Computed values

According to DFT (r2SCAN), an O dangling bond (backed by one Si) with added OH near the interface of SiO2 on Si(001) (model 2) (depth in a-SiO$_2$ = 3.8 Å, relative to interface 2) (remark: one site in one model; shallow levels aren't counted; a lower structure may be missing) has an equilibrium charge state for any Fermi level position in the Si gap of 0.00 e.